DFT results

Task: estimate the LDA on r2SCAN+rVV10 geometries result for a freestanding corundum-type Al2O3 (α phase, R-3c) nanosheet with (0001) faces and a thickness of 7 cation layers (indexed on a 4.8 × 4.8 × 13.0 Å cell, 2×2 cell, bare, 2 Ca for Al and 1 O vacancy per 78 Å² cell, dopants in the outermost cation layer) (remark: the same calculation in r2SCAN+rVV10 missed its lab check; includes a lasting rearrangement of the host with the dopants in the middle).
Answer: Ca segregation energy relative to the film center, negative when favorable -1.145 eV per Ca